First-principles data

(10-10) hexagonal Ag5Al surface [P-62m], 17.1 Å thick film
functional: r²SCAN
electron work function: 4.13 eV